First-principles data

Within HSE, wurtzite InN (P63mc) (-1.6% uniaxial strain along [11-20]) is found to have a computed band gap of 0.7 eV. Experiment gives unstrained InN (P63mc) a band gap of 0.7 eV (approximate).

Ag3PSe4 (Pmn21) was studied in vdW-DF3-opt1 (remark: doubtful: it includes the strain energy of another functional's geometry), where its formation energy equals 0.0 eV/atom.

Co2Ca2BSi (Immm) (-1% equibiaxial strain in (100)) was studied in HSE, where its computed band gap equals 0.0 eV.

Within GGA-PBEsol, InAcS2 (P21/m) is found to have a hole mass (harmonic mean over directions) of 1.196 m_e, a shear modulus (Hill average) of 33.11 GPa, a Young's modulus (Hill average) of 84.08 GPa, a Poisson's ratio (Hill average) of 0.270 and a longitudinal speed of sound in a polycrystal of 3.950 km/s.

ZnCu2Mg (Cmmm) (cell parameters taken from MgPd2Zn) was studied in HISS+SOC, where its density of states within about 0.2 eV of the Fermi level equals 0.211 states/eV per atom and its mean Fermi velocity equals 14.40 10⁵ m/s.

Within MACE-MPA-0 (machine-learned potential), Zr5Te (Cmmm) (at a pressure of 8 GPa) is found to have a volume of 21 Å³/atom.

Within GGA-PBEsol, RhLuF6 (R-3) is found to have a lattice constant a of 5.396 Å, a lattice constant c of 14.20 Å, a density of 5.450 g/cm³ and a mean distance to the nearest neighbour of 1.988 Å.

Ti3SO5 (P31m) was studied in HSE06+D3, where its lattice constant a equals 5.248 Å, its lattice constant c equals 5.307 Å, its density equals 3.354 g/cm³ and its mean distance to the nearest neighbour equals 2.001 Å.

SiGe (P-3m1) (+1.5% equibiaxial strain in (0001)) was studied in GGA-PBEsol, where its energy relative to the unstrained cell equals 5.590 meV/atom and its mean in-plane stress, positive in tension equals 2.777 GPa.

Within SevenNet-0 (machine-learned potential), CdSrO2 (Pnma) is found to have a bulk modulus of 90 GPa.

CaSrNH (R3m) was studied in GGA-PBEsol, where its static dielectric constant equals 19.

Within HISS, Ti5NbC3N3 (P3m1) is found to have a volume of 10 Å³/atom.